formula; case; functional; remark; mean bond length of O bound to 2 cations (at the face with the higher vacuum level) [Å]; mean Bader charge of O bound to 2 cations (at the face with the higher vacuum level) [e]; mean bond length of O bound to 3 cations (at the face with the higher vacuum level) [Å]; mean Bader charge of O bound to 3 cations (at the face with the higher vacuum level) [e]
a free-standing (010) film of 7 cation layers cut from β (C2/m) Ga2O3; indexed on a 12.2 × 3.0 × 5.8 Å cell, bare; r²SCAN+rVV10; "not checked against measurements; it may have no barrier to the lower form; only metastable"; 1.79; -1.23; 1.93; -1.26